DFT results

DFT-r2SCAN gives Li on the Y site (LiY) in Al3YN4 [Cm] (ordered alloy) a local magnetic moment on the Li atom in charge state -1, within its PAW sphere of 0.00 Bohr magnetons.